At the r2SCAN ΔSCF level, Mg on In's site next to O on P's site in zinc-blende InP in F-43m (charge 0, atom: Mg with 1 O at 2.09 Å and 3 P at 2.57 Å, part of the defect) (remark: such values missed their lab check, which had only other elements; one k-point can split like atoms by about 0.3 eV; the frozen core may make Mg's shifts 10 to 20% too large) shows a Mg 2p binding energy minus that of magnesium substituting for indium in charge state -1 of 1.05 eV, an initial-state contribution to the Mg 2p core-level shift relative to substitutional Mg on the In site in charge state -1 of 0.87 eV and a final-state relaxation contribution to the Mg 2p BE shift (reference: Mg on the In sublattice at charge -1) of 0.18 eV. According to PBEsol ΔSCF on r2SCAN geometries, N_{O}–Mg_{Ga} in monoclinic gallium oxide (charge 0, on the O site with 3 Ga at 1.84 to 1.94 Å and the Ga site with 6 O at 1.94 to 2.07 Å, atom: Mg with 5 O at 2.00 to 2.13 Å and 1 N at 2.12 Å, part of the defect) (remark: such values missed their lab check, which had only other elements; the frozen core may make Mg's shifts 10 to 20% too large) has a Mg 2p binding energy minus that of magnesium substituting for gallium in charge state -1 of 0.22 eV.